formula, symmetry, expt., method, bulk modulus [GPa]
perovskite gadolinium chromite, -, -, r2SCAN+U+rVV10, 208
Sc3IrO, Cmcm, -, r2SCAN+rVV10, 136
trigonal Ca3Pt2Zn2P4, "P-3m1, trigonal", -, r2SCAN, 90
rhombohedral K2Mn3I8, "R-3m, rhombohedral", -, r2SCAN+U+rVV10, 17
monoclinic SrLa2WO7, "P21/c, monoclinic", -, r2SCAN+rVV10, 103
Mg2Co5B4, Pbam, -, r2SCAN, 209
orthorhombic LiSr3Pd, "Pnma, orthorhombic", -, r2SCAN, 17
orthorhombic Zn2SiO5, "Imm2, orthorhombic", -, r2SCAN+rVV10, 103
hexagonal Ca6MnN5, "P63/mcm, hexagonal", -, r2SCAN, 84
tetragonal LaGeSi, "I41md, tetragonal", -, r2SCAN, 74
monoclinic Zn3Te2Se, "Cc, monoclinic", -, r2SCAN, 54
dimorphite (tetraarsenic trisulfide), "Pnma, orthorhombic", "bulk modulus 17 GPa (β, 298 K, isothermal)", r2SCAN+rVV10, 12
monoclinic Mo2TeSe3, "P21/m, monoclinic", -, r2SCAN+rVV10, 46
hexagonal YMoN2, "P63/mmc, hexagonal", -, r2SCAN, 239
orthorhombic Pt31WS32, "Imm2, orthorhombic", -, r2SCAN, 141
monoclinic Hf2S3, "C2/m, monoclinic", -, r2SCAN, 91